ordered Sn₀.₂₅Ge₀.₇₅S₀.₂₅Se₀.₇₅ in Pm, no. 6, neutral tin-on-selenium antisite (next to 3 Ge), 32-atom cell, chemical potentials of the pure elements | PBE+rVV10L (remark: doubtful: it includes the strain energy of another functional's geometry) | formation enthalpy 1.9 eV
SiGe3 in P-6m2, neutral Ge vacancy (site 2 of 3), 32-atom cell, Si-rich | SevenNet-l3i5 (machine-learned potential) | formation enthalpy 1.5 eV